TiSi₂ (111) [Fddd] on SiO₂ (011̄1) [P3₂21] by r2SCAN+rVV10 (remark: this method failed a lab check: work of separation) => work of separation 0.92 J/m²
amorphous Fe63Si18B12Nb7 by r2SCAN (remark: a learned potential made the glass; the density missed its lab check) => Young's modulus 143.538 GPa, mean coordination by solid-angle shells 12.005, mean bond length by solid-angle shells 2.527 Å
Sb (0001)–diamond-structured C (111) interface by r2SCAN+rVV10 => spacing 3.27 Å
TiMnB (#189) by r2SCAN + SOC => orbital moments (spins along c, Mn) 0.006 μB, orbital moments (spins along a, Mn) 0.007 μB
Fe₅Cu (#65) by r2SCAN + SOC => orbital moments (spins along b, Cu) 0.014 μB
TlHgBr₂F (#11) by r2SCAN+rVV10 => field gradient Vzz (Hg) -10.2 ×10²¹ V/m², field gradient's asymmetry (Hg) 0.53, quadrupole coupling size (Hg) 95.6 MHz, highest NQR line (Hg) 50.0 MHz
I-43d Sc4C3(100) on P-421m AgYTe2(001) by r2SCAN+rVV10 => interface dipole -0.86 eV
In0.375Ga0.625P0.375Sb0.625/Zn0.75Cd0.25Se on InP(110) by HSE06 + SOC => computed first layer's gap 0.734 eV